Simulation summary

Task: estimate the HISS result for an N vacancy with added O near the interface of Al2O3 on GaN(0001) (depth 1.5 Å in the GaN, Ga-polar (0001) face against Al$_{2}$O$_{3}$, interface 1) (remark: one site in one model; the same calculation in HSE06 missed its lab check).
Answer: (+1/-1) charge transition level above the VBM of GaN 3.83 eV

Task: estimate the HISS result for near-interface V_O, SiO$_{2}$ on the polar faces of GaN (interface 2, GaN (000$\bar{1}$) (N face)/amorphous SiO$_{2}$, d = 1.4 Å into the SiO$_{2}$, site bonded to 2 Si atoms) (remark: one site in one model; includes a wider rearrangement of the stack; not converged with the cell's size; the same calculation in HSE06 missed its lab check).
Answer: (+2/0) charge transition level above the VBM of GaN 2.82 eV

Task: estimate the HSE result for a N3≡Si• dangling bond near the Si$_{3}$N$_{4}$/GaN polar-face interfaces (amorphous Si$_{3}$N$_{4}$ on GaN(000$\bar{1}$) (N face), interface no. 2, 1.0 Å from the interface into the Si$_{3}$N$_{4}$) (remark: one site in one model; one charge is only metastable; this method missed its lab check).
Answer: (0/-1) charge transition level above the VBM of GaN 3.23 eV, distance below the GaN CBM of the Fermi level at which charge states 0 and -1 have equal formation energy -0.02 eV, 0/-1 CTL referenced to the VBM of amorphous Si$_{3}$N$_{4}$ 2.92 eV and CTL (0/-1) depth below the a-Si$_{3}$N$_{4}$ CBM 1.52 eV